compound & case & functional & remark & shortest bond length Ir-Ir [Å] & longest bond length Ir-Ir [Å] & bond length Ir-Cl (to the adsorbate) [Å] \\
\hline
0.25 ML O(fcc)/Ir(111)-(2×2) & surface Ir atom (bonded to 9 Ir, and to Cl of the adsorbate; 1.2 Å below the adsorbate-free surface's top heavy atom; one of 2 alike) beside intact adsorbed TaCl5, surface concentration Γ = 0.98 nm⁻² & r²SCAN+rVV10 & at best metastable, as a reacted form is lower; a bond of the surface opens & 2.68 & 2.75 & 2.37 \\